Computed values

Formula, Space group, Case, Functional, Remark, "Shortest Fe–As bond length, q = +1 [Å]", off-centre displacement of the Fe atom at charge +1 [Å], "Shortest Fe–As bond length, q = 0 [Å]", off-centre displacement of the Fe atom at charge 0 [Å], "Shortest Fe–As bond length, q = -1 [Å]", off-centre displacement of the Fe atom at charge -1 [Å]
Al2SbAs, #115, "Fe_Al, ordered alloy", HSE06, this charge state isn't settled, 2.45, 0.15, 2.47, 0.11, 2.49, 0.11